clean (010)-oriented α-MoO$_{3}$ slab, ligand transfer O* + SOBr2 → O-SOBr* + Br*, which hands Br to a top Mo atom (originally bonded to 6 O), in-plane supercell area: 1.29 nm2 by HSE06-D3(BJ)//r²SCAN+rVV10 (remark: not checked against measurements; a higher saddle may lie on the way; a lower path may exist; the slab may be too thin) → reaction barrier with respect to the adsorbed reactant 1.65 eV, transition state energy with respect to the separated reactants 1.20 eV, E$_{a}$,rev 0.44 eV, overall energy barrier (largest energy rise from any state to any later state) 1.65 eV
GaN, calcium–boron defect pair ($\mathrm{Ca_{Ga}}$–$\mathrm{B_{Ga}}$), M$_{tot}$ = 1 μ_B at q = 0, M$_{tot}$ = 0 μ_B at q = -1 by r2SCAN meta-GGA (remark: from an extrapolated curve; such values missed their lab check) → ΔE$_{rel}$ at q = 0, initial geometry q = -1 0.48 eV, S$_{HR}$ in charge state 0, from the geometry of charge state -1 13